DFT results

portlandite (CaH2O2), 2D slab, N = 4 layers; PBE+D3(BJ); E_vac − E_VBM: 4.80 eV
Ti3SnS8 [P-3m1], neutral antisite tin on the sulfur sublattice (next to 3 Ti), 36 atoms/cell; LDA (remark: doubtful); electronic density of states near the Fermi level (within about 0.4 eV): 0.370 states/eV per atom
TiGeO4 [Cmmm]; MACE-MPA-0 (machine-learned potential); mean atomic volume: 10.2 Å³ per atom
9R-ZnS (11-20), 5.6 Å thick film; HSE06; E_vac − E_VBM: 6.81 eV; vs measured: ZnS (phase not stated): ionisation energy 7.6 eV
Ge3SSeTe (11-20) [P3m1], 4.0 Å thick film; PBEsol (remark: doubtful: the cells may differ in a second way, such as a distortion that only some of them made, so their differences needn't come from the stated change); E_surf: 0.25 J m⁻²
ScIn3Te4, (100)-oriented film, roughly 8 Å in thickness, outermost Te sites occupied by Se; rSCAN; calculated electronic band gap: 1.00 eV
PbBi2Te4 [R3m], 2D slab, layer number N = 1; PET-MAD-S 1.6 (machine-learned potential) (remark: doubtful: it includes the strain energy of another functional's geometry); formation energy from the elements: -0.30 eV per atom
ScTaGe4 [F222], (110) surface, 4.4 Å film; r2SCAN; WF: 3.87 eV
Si2CGe [R3m], neutral antisite carbon on the germanium sublattice (site 1 of 2), 32-atom supercell, referenced to the pure elements; LDA (remark: doubtful: it includes the strain energy of another functional's geometry); ΔE_f: -0.67 eV
TiZrPTe2 [R3m], 2D slab, layer number N = 1; LDA; WF: 5.24 eV
HfGeSi4N8 [R3m]; PET-OMAD-S (machine-learned potential); formation energy from the elements: -0.94 eV per atom
Sn2SiGe3 [Imm2]; PET-OMAD-S (machine-learned potential); Debye characteristic temperature from elastic data: 264.7 K